Computed values

Task: estimate the transition-state theory on rev-vdW-DF2//r²SCAN+rVV10 result for RuO4 adsorbed on a full inhibitor layer of 1,2,4-triazole (bound by triazole → C2H3N3*; 3.8 per nm²), less one molecule per cell, on bare Ru(0001) (1.57 nm² cell) (remark: not checked against measurements; with estimated vibrations).
Answer: Arrhenius activation energy of molecular desorption (250 °C) 3.42 eV, log10 of the rate constant of molecular desorption in s⁻¹ (150 °C) -23.0, log10 of the rate constant of molecular desorption in s⁻¹ (250 °C) -15.2 and log10 of the rate constant of molecular desorption in s⁻¹ (350 °C) -9.9

Task: estimate the r²SCAN ΔSCF on r²SCAN+rVV10 geometries result for a C atom (in C3H9Si; bonded to 3 H and Si; one of 3 alike) of reacted SiMe3(NHSiMe3) (split into C3H9Si (on Si) and C3H10NSi (on Si)) on Si(100)-p(2×2) (clean, buckled dimers) (coverage 0.85 per nm²) (remark: not checked against measurements; other products may be lower).
Answer: core-level C 1s binding-energy shift (relative to C bonded to 3 H and Si in gaseous SiMe3(NHSiMe3)) -0.46 eV, initial-state part of the C 1s shift (relative to C bonded to 3 H and Si in gaseous SiMe3(NHSiMe3)) 1.02 eV and final-state (screening) part of the C 1s shift (relative to C bonded to 3 H and Si in gaseous SiMe3(NHSiMe3)) -1.48 eV